DFT results

According to DFT (r2SCAN), a metal with a share of the trapped electrons at an O vacancy holding one H (charge -1; with two electrons trapped on metals) in a-InGaZnO4 model prepared by cooling at 3 K/ps (remark: such values missed their lab check, which had only other elements; a learned potential made the glass; some sites may ionize in a larger cell; some sites include a lasting rearrangement of the glass; most sites are probably less stable than at charge +1) has a size of the quadrupole coupling C_Q of ¹¹⁵In (mean over 23 sites where that is In) of 251 MHz, a size of the quadrupole coupling C_Q of ¹¹⁵In (lowest of 23 sites where that is In) of 119 MHz, a size of the quadrupole coupling C_Q of ¹¹⁵In (highest of 23 sites where that is In) of 412 MHz, a scatter (1σ) of the size of the quadrupole coupling C_Q of ¹¹⁵In (over 23 sites where that is In) of 92 MHz, a size of the quadrupole coupling C_Q of ¹¹⁵In (mean over the 6 sites where it's bonded to 3 O) of 330 MHz and a size of the quadrupole coupling C_Q of ¹¹⁵In (mean over the 6 sites where it's bonded to 4 O) of 236 MHz.